| compound | space group | method | result |
|---|---|---|---|
| monoclinic Si₅C | #10 | DFT (PBEsol) | V/N 16.3 Å³ per atom |
| monoclinic MgSc₂Se₂Te₂ | #5 | PET-MAD-S 1.6 (machine-learned potential) | V/N 33.2 Å³ per atom |
| SrO4 | P2/m | DFT-LDA | calculated band gap 0.00 eV |
| tetragonal Ta₃MoCo₂Cu₂ | #99 | HSE06 hybrid DFT | min. optical phonon freq. at Γ (imag. as negative) 76.17 1/cm |